Calculated properties

Task: estimate the DFT (r2SCAN) result for an H atom (of a hydroxyl; nearest O at 0.988 and 2.54 Å; its O has Zn at 2.05 Å (which has 4 O), In at 2.16 Å (5 O), In at 2.51 Å (6 O); H at 1.59 Å) at two interstitial H from a split H2 (charge 0; as one H on metal and a hydroxyl; the metals nearest to either H are Zn at 1.7 Å, Zn at 1.8 Å, Zn at 2.2 Å, In at 2.6 Å and In at 2.8 Å) in a-In–Ga–Zn–O with cation ratio In:Ga:Zn = 2:1:3 (remark: such values missed their lab check, which had only other elements; a learned potential made the glass).
Answer: quadrupole coupling C_Q of ²H 0.232 MHz and field-gradient asymmetry η 0.07

Q: What does LAK on r²SCAN geometries give for an H atom (of a hydroxyl; nearest O at 1.017 and 3.07 Å; its O has Zn at 1.97 Å (which has 4 O), Zn at 2.00 Å (4 O), Zn at 2.05 Å (4 O); H at 1.30 Å) at two interstitial H from a split H2 (charge 0; as one H on metal and a hydroxyl; the metals nearest to either H are Zn at 1.6 Å, Zn at 2.3 Å, Zn at 2.4 Å, Zn at 2.4 Å and Zn at 2.6 Å) in amorphous In-Zn oxide (In:Zn = 1:3) (remark: such values missed their lab check, which had only other elements; a learned potential made the glass)?
A: The quadrupole coupling C_Q of ²H is 0.168 MHz and the field-gradient asymmetry η is 0.01.

Task: estimate the DFT (r2SCAN) result for an H atom (neighbours Ga at 1.58 Å (which has 3 O), In at 2.44 Å (5 O); nearest O at 2.70 and 2.74 Å) at an O vacancy holding one H (charge +1; as H on metal; the missing O was bonded to 1 In and 2 Ga; nearest metals Ga at 1.9 Å, Ga at 2.5 Å, In at 2.6 Å, In at 2.9 Å and Ga at 3.6 Å) in amorphous In-Ga oxide (In:Ga = 2:1) (remark: such values missed their lab check, which had only other elements; a learned potential made the glass).
Answer: quadrupole coupling C_Q of ²H 0.071 MHz and field-gradient asymmetry η 0.17

Q: What does DFT (r2SCAN) give for an H atom (of a hydroxyl; nearest O at 1.019 and 1.59 Å; its O has In at 2.22 Å (which has 5 O), In at 2.23 Å (5 O), In at 2.23 Å (6 O)) at interstitial H (charge +1; as a hydroxyl; nearest metals Ga at 2.4 Å, In at 2.6 Å, In at 2.6 Å, In at 2.7 Å and In at 2.9 Å) in amorphous ternary oxide containing indium and gallium in a mole ratio of 1 to 1 (remark: such values missed their lab check, which had only other elements; a learned potential made the glass)?
A: The quadrupole coupling C_Q of ²H is 0.149 MHz and the field-gradient asymmetry η is 0.02.

Q: What does DFT (r2SCAN) give for an H atom (neighbours Ga at 1.57 Å (which has 3 O), Zn at 1.88 Å (4 O); nearest O at 2.42 and 2.62 Å) at an O vacancy with one H 3.5 Å away (charge -1; as H on metal; the missing O was bonded to 1 Ga and 3 Zn; the metals nearest to the vacant site are Zn at 1.5 Å, Ga at 1.7 Å, Zn at 2.0 Å, In at 3.3 Å and Ga at 3.5 Å) in a-In–Ga–Zn–O with cation ratio In:Ga:Zn = 3:2:1 (remark: such values missed their lab check, which had only other elements; a learned potential made the glass; metals trap two of the electrons, and in HSE06 such forms are almost never as stable as charge +1)?
A: The quadrupole coupling C_Q of ²H is 0.085 MHz and the field-gradient asymmetry η is 0.15.

Q: What does LAK on r²SCAN geometries give for an H atom (of a hydroxyl; nearest O at 1.003 and 1.60 Å; its O has Ga at 1.93 Å (which has 4 O), Ga at 1.98 Å (5 O)) at interstitial H (charge +1; as a hydroxyl; nearest metals Ga at 2.3 Å, Ga at 2.4 Å, Ga at 2.7 Å, Ga at 3.0 Å and Ga at 3.0 Å) in a-In–Ga–Zn–O with cation ratio In:Ga:Zn = 1:4:1 (remark: such values missed their lab check, which had only other elements; a learned potential made the glass)?
A: The quadrupole coupling C_Q of ²H is 0.183 MHz and the field-gradient asymmetry η is 0.10.

Q: What does DFT (r2SCAN) give for an H atom (of a hydroxyl; nearest O at 0.974 and 2.08 Å; its O has Zn at 2.07 Å (which has 4 O), In at 2.17 Å (5 O), Zn at 2.21 Å (4 O)) at an O vacancy holding two H (charge +2; as one H on metal and a hydroxyl; the missing O was bonded to 2 In and 2 Zn; nearest metals In at 2.1 Å, Zn at 2.1 Å, Zn at 2.4 Å, In at 2.8 Å and Zn at 3.0 Å) in amorphous ternary oxide containing indium and zinc in a mole ratio of 1 to 2 (remark: such values missed their lab check, which had only other elements; a learned potential made the glass)?
A: The quadrupole coupling C_Q of ²H is 0.270 MHz and the field-gradient asymmetry η is 0.03.

Task: estimate the LAK on r²SCAN geometries result for an H atom (neighbours Zn at 1.68 Å (which has 3 O), Ga at 1.90 Å (4 O), Zn at 2.22 Å (4 O); nearest O at 2.42 and 2.46 Å) at an O vacancy with one H 4.0 Å away (charge -1; as H on metal; the missing O was bonded to 2 Ga and 2 Zn; the metals nearest to the vacant site are Ga at 1.3 Å, Zn at 1.8 Å, Zn at 2.0 Å, Zn at 3.1 Å and Ga at 3.6 Å) in a-In–Ga–Zn–O with cation ratio In:Ga:Zn = 1:3:6 (remark: such values missed their lab check, which had only other elements; a learned potential made the glass; metals trap two of the electrons, and in HSE06 such forms are almost never as stable as charge +1; includes a lasting rearrangement of the glass).
Answer: quadrupole coupling C_Q of ²H 0.043 MHz and field-gradient asymmetry η 0.30

Task: estimate the DFT (r2SCAN) result for an H atom (neighbours Ga at 1.61 Å (which has 2 O), Zn at 1.69 Å (3 O); nearest O at 2.41 and 2.44 Å) at an O vacancy with one H 2.2 Å away (charge -1; as H on metal; the missing O was bonded to 2 Ga and 1 Zn; the metals nearest to the vacant site are Ga at 1.2 Å, Zn at 1.9 Å, Ga at 2.4 Å, Ga at 2.7 Å and Zn at 3.1 Å) in amorphous ternary oxide containing gallium and zinc in a mole ratio of 2 to 1 (remark: such values missed their lab check, which had only other elements; a learned potential made the glass; metals trap two of the electrons).
Answer: quadrupole coupling C_Q of ²H 0.091 MHz and field-gradient asymmetry η 0.30